- Tl3TiF6 (Fm-3m): PBE formation energy -2.37 eV/atom